Simulation summary

optB88-vdW//rev-vdW-DF2 predicts that the reaction IrCp(CO)2* → Ir(CO)2* + (Cp)* on Ir(100) (remark: this method puts whole depositions too far uphill; an adsorbate's ring lies on the surface, and has nearly left its metal) has a reaction energy (each species adsorbed separately) of -0.70 eV.